First-principles data

DFT-LDA gives NbCu [R-3m] (remark: doubtful: it includes the strain energy of another functional's geometry) an E$_f$ of 0.26 eV per atom.
When Bi2S3 (Pnma) is measured, the formation enthalpy is -143 kJ/mol, or -0.296 eV/atom (298 K). r2SCAN+D3(BJ) gives Bi$_2$S$_3$ [C2/m] (remark: doubtful: it includes the strain energy of another functional's geometry) an E$_f$ of -0.46 eV per atom.